Formula, System, Theory, Remark, "Binding energy of the occupied level numbered 13 from the HOMO, degenerate sets counted once [eV]", "Binding energy of the occupied level numbered 14 from the HOMO, degenerate sets counted once [eV]", "Binding energy of the occupied level numbered 15 from the HOMO, degenerate sets counted once [eV]", "Binding energy of the occupied level numbered 16 from the HOMO, degenerate sets counted once [eV]", "Binding energy of the occupied level numbered 17 from the HOMO, degenerate sets counted once [eV]", "Binding energy of the occupied level numbered 18 from the HOMO, degenerate sets counted once [eV]"
gaseous MnCp(CO)(OH2), name: aqua(carbonyl)(cyclopentadienyl)manganese, G0W0@ωB97X-D3(BJ)//ωB97X-D3(BJ), not checked against measurements; a ground state's spin is unsure, 14.0, 14.3, 14.4, 14.5, 16.3, 17.2